When Mg2LaTaO6 [C2/m] is calculated with PBEsol (remark: doubtful), the reciprocal of the direction-averaged inverse hole effective mass is 1.679 m₀.
We ran PBEsol on Rb2Cs2HgP2 [R-3m, #166] and found that its reciprocal of the direction-averaged inverse hole effective mass is 1.851 m₀, its Voigt–Reuss–Hill shear modulus is 7.04 GPa, its VRH Young's modulus is 18.21 GPa, its elastic stiffness constant C11 is 25.44 GPa and its elastic stiffness constant C12 is 10.72 GPa.
When Rb3GaP2O8 [C2/m, #12] is calculated with MGGAC (remark: doubtful), the reciprocal of the direction-averaged inverse hole effective mass is 2.282 m₀.
We ran GAM on Cs2SnCl3Br [I4mm] and found that its reciprocal of the direction-averaged inverse hole effective mass is 0.269 m₀.